Calculated properties

Formula, Space group, Theory, Result
Tl2Na2P2Se6, "C2/m, #12", r2SCAN+rVV10, average volume of sodium atoms by Bader partitioning 11.0 Å^3; average volume of thallium atoms by Bader partitioning 35.1 Å^3; average volume of phosphorus atoms by Bader partitioning 14.8 Å^3; average volume of selenium atoms by Bader partitioning 35.7 Å^3
ScRbFr2F6, "Fm-3m, #225", r2SCAN shifted to the HSE06 gap, direct absorption edge (α = 10 μm⁻¹) 9.18 eV; 589 nm absorption coefficient due to k-conserving transitions 0.00 per μm; photovoltaic efficiency limit of a 0.5 μm film from direct optical transitions 0.0 %
PdAgSe2, "R3m, #160", r2SCAN, Fermi-level density of states 0.64 per eV per atom
Ag3Sr2, "Cmcm, #63", r2SCAN, modulus of rigidity 14.6 GPa; elastic modulus (E) 38.6 GPa; Poisson ratio 0.32; mass density 5.74 g cm⁻³; bulk modulus B 34.0 GPa; Ranganathan–Ostoja-Starzewski anisotropy index 0.36
VCa2SrF8, "P2/m, #10", r2SCAN+U, "B/G ratio 2.18; longitudinal speed of sound 5.96 km s⁻¹; S-wave velocity V_S 3.18 km s⁻¹; Debye-averaged speed of sound 3.55 km s⁻¹; Debye temperature (Θ_D) 442 K; κ_L,min 1.2 W m⁻¹ K⁻¹"
ZnAuYLa, "P4mm, #99", r2SCAN, volume-normalised absorption cross-section of a small spherical particle in water over 400–700 nm 24 μm²/μm³; volume-normalised absorption cross-section of a small spherical particle in water over 700–1350 nm 5.7 μm²/μm³
UIClF, "R3m, #160", r2SCAN+rVV10, U-projected spin moment magnitude from a calculation with spin-orbit coupling 2.39 Bohr magnetons
Al2Ag5, "C2/c, #15", r2SCAN, Ag 4d orbital occupancy per atom 9.8; occupied Ag 4d band centre relative to E_F -5.31 eV; Al 3p orbital occupancy per atom 2.6; occupied Al 3p band centre relative to E_F -3.63 eV